| Formula | System | Method | Remark | Result |
|---|---|---|---|---|
| amorphous indium gallium oxide with an atomic In:Ga ratio of 3:1 | O atom (neighbours Ga at 1.90 Å (which has 5 O), In at 2.10 Å (5 O), In at 2.20 Å (6 O), In at 2.32 Å (6 O)), defect-free, quenched sample 3 | LAK ΔSCF on r2SCAN geometries | not checked against measurements; a learned potential made the glass | E_B(O 1s) − ⟨E_B(O 1s, defect-free film)⟩ 0.30 eV |
| Ag on Pt's site in free-standing monolayer 1T-PtS2 | - | r2SCAN+rVV10 + spin-orbit coupling | such values missed their lab check | (+1/0) CTL above the VBM 0.08 eV; (+1/0) CTL below the CBM 1.94 eV; ε(+1/0) vs. vacuum -6.52 eV; (0/−1) CTL above the VBM 1.30 eV; (0/−1) CTL below the CBM 0.72 eV; ε(0/-1) vs. vacuum -5.30 eV |
| SiOCH, modeled as methylated amorphous SiO2 with 2.8 Si-CH3 and 1.4 OH per nm² | TiBr4 adsorbed, 1.45 nm² cell | transition-state theory on ωB97M-V//r2SCAN+rVV10 | not checked against measurements; one patch of a glass that a learned potential made; the slab may have a lower form | activation energy for molecular desorption from the Arrhenius equation at 250 °C 0.52 eV; log10(k_des/s⁻¹) for molecular desorption at 150 °C 11.3; log10(k_des/s⁻¹) for molecular desorption at 250 °C 12.5 |
| gas-phase dissociative ionization e⁻ + HfCp2(NH2)2 → HfCp(NH2)2⁺ + Cp + 2 e⁻ | - | ωB97M-V//ωB97X-D3(BJ) | not checked against measurements | minimum energy thermochemically required for the reaction at 0 K 9.51 eV |